DFT results

Ni2MoO5 [I4_1/amd] by DFT-HSE06 -> HSE06 mean altermagnetic band splitting 0.040 eV
chromium(II) chloride [P2_1/c] by a test of r2SCAN+rVV10's magnetic order (no splitting calculated) -> HSE06 mean altermagnetic band splitting 0.000 eV